When an interstitial Na atom neighboring Ge on the Si site in quartz (silica) (P3_221, No. 154) (overall spin moment 1 μB when the defect charge is 0, 0 μB when it is -1, metastable arrangement when it is -1) is calculated with HISS (remark: one charge is never the lowest (negative U); such values missed their lab check), the vertical emission energy if radiative (electron capture at charge 0) is 0.73 eV, the vertical photoionization energy (electron release from charge -1) is 4.69 eV, the vertical emission energy if radiative (hole capture at charge -1) is 4.28 eV and the vertical photoionization energy (hole release from charge 0) is 8.24 eV.
We ran DFT-HSE06 on a substitutional S impurity neighboring a substitutional Pt impurity in silicon (overall spin moment 1 μB when the defect charge is -1, 0 μB when it is -2, metastable arrangement when it is -1) (remark: it has rearranged away from the named sites; one charge is never the lowest (negative U); such energies were too low in their lab check) and found that its vertical emission energy if radiative (electron capture at charge -1) is 0.64 eV, its vertical photoionization energy (electron release from charge -2) is 0.90 eV, its vertical emission energy if radiative (hole capture at charge -2) is 0.24 eV and its vertical photoionization energy (hole release from charge -1) is 0.50 eV.